## Ti<sub>2</sub>TaVSi<sub>4</sub> (Pmmm)
GGA-PBEsol results
V/N: 14.1 Å3/atom

## Ta<sub>2</sub>WNbMo<sub>2</sub>C<sub>3</sub>N<sub>3</sub> (Cm)
rev-vdW-DF2 results
V/N: 10.4 Å3/atom

## B2 YCu
GGA-PBEsol results
lattice parameter along the a axis: 3.424 Å
ρ: 6.304 g/cm3
mean nearest-neighbor separation: 2.966 Å
separation of the closest pair of atoms: 2.966 Å
expt.: a = 3.476 Å (CsCl type, 298 K)

## 3C-carborundum (F-43m), (110) face, 20.0 Å slab, dangling bonds saturated with H
AM05 results
theoretical E<sub>g</sub> (direct): 1.458 eV
expt.: bulk SiC (3C, F-43m): smallest direct gap 6.0 eV (298 K)

## In<sub>2</sub>Ga<sub>2</sub>AlP<sub>5</sub> (R3m), (11-20) face, 6.0 Å slab
LDA results
E<sub>vac</sub> − E<sub>CBM</sub>: 4.95 eV

## hexagonal rhenium diboride, P substitutional on B, 1 of 16 replaced
TPSS results
remark: doubtful: it includes the strain energy of another functional's geometry
ΔE<sub>sub</sub>: 1.50 eV

## Si3C (P-4m2)
r²SCAN results
N(E) within ~0.4 eV of E<sub>F</sub>: 0.091 states/eV per atom

## SSb2SeTe (P21/m), (010) slab, t_film = 4.1 Å
rVV10 results
theoretical E<sub>g</sub>: 1.61 eV